With PBEsol+DMFT, we obtain for a slab model of the (001) surface of TiPtAu (about 8 Å thick, orientation given in the ordered crystal's axes, with zinc in place of the outermost gold) a calculated VBM–CBM gap of 0.00 eV.
With r2SCAN, we obtain for tetragonal MgWRh2(110) surface (#123) (t_film = 10.1 Å) a density of states within about 0.2 eV of the Fermi energy of 0.579 states/eV per atom.
With r²SCAN+rVV10, we obtain for a substitutional vanadium impurity at the S site in β-gallium monosulfide (1 of 16 replaced) (remark: doubtful: the moment doesn't fit the electron count, so bands are partly filled on this k-mesh) a net spin magnetisation per cell of 4.625 μB and a maximum site-projected spin moment of 3.177 μB.
Calculations on monoclinic Ba2SrSn2Sb4 (#12) with r²SCAN+rVV10 yield a volume per atom of 35.2 Å³ per atom.
With PBEsol, we obtain for tetragonal NbIr2 (#141) a density of states within about 0.4 eV of the Fermi energy of 0.611 states/eV per atom.
With PET-MAD-S 1.6 (machine-learned potential), we obtain for rhombohedral ordered Sc0.4Ga0.2Al0.4N (#166) a C44 of 130.1 GPa and a Poisson's ratio (Voigt–Reuss–Hill average) of 0.228.
Calculations on monoclinic Ga6P5Sb (#8) with HSE06 yield a smallest interatomic separation of 2.216 Å.
Calculations on monoclinic YSc3Al2N6 (#6) with PET-MAD-S 1.6 (machine-learned potential) yield a formation enthalpy of -1.77 eV atom⁻¹.
With r2SCAN, we obtain for a slab model of the (101) surface of Pt4Ag (~10 Å thick ({531} of the parent cubic lattice)) a calculated VBM–CBM gap of 0.00 eV.
Calculations on tetragonal SrPdCuGe2(100) surface (#119) (t_film = 8.6 Å) with r2SCAN yield a specific surface energy of 1.04 J m-2.
With HSE06+BSE, we obtain for monoclinic KAsF4 (#5) a lowest direct exciton binding energy of 2.217 eV, a photon energy of the first optically allowed exciton resonance of 4.193 eV, a strong-absorption edge at α = 10 × 10⁴ cm⁻¹ of 4.052 eV, a R at 589 nm of 5.803 % and a refractive index at 589 nm of 1.635.
With HSE06, we obtain for trigonal La6AuAg2(10-11) surface (#164) (t_film = 8.5 Å) (remark: doubtful: it includes the strain energy of another functional's geometry) a specific surface energy of 0.83 J m-2.
Calculations on Sb substituting for Sn in NiAs-type SnCu (P63/mmc) (1 in 16) with r²SCAN+SOC yield a substitution energy E_sub of 0.08 eV.
Calculations on O_S (site 1 of 2) in rhombohedral tantalum disulphide (#166) (1 of 16 replaced) with mBEEF yield a density of states within about 0.4 eV of the Fermi energy of 0.449 states/eV per atom.
With r²SCAN+SOC, we obtain for a substitutional vanadium impurity at the Hf site in cubic HfAg3S4 (#215) (1 of 4 replaced) a density of states within about 0.4 eV of the Fermi energy of 0.574 states/eV per atom.
Calculations on the (110) surface of Sc3CuO (Cmcm) (9.4 Å film) with HSE06 yield a WF of 3.16 eV.